Calculated properties

- Zr3Si3N8 [P-6], +1.6% biaxial strain in the (0001) plane, other dimensions held: PET-MAD-S 1.6 (machine-learned potential) energy relative to the unstrained cell 6.197 meV/atom, mean in-plane stress, positive in tension 4.663 GPa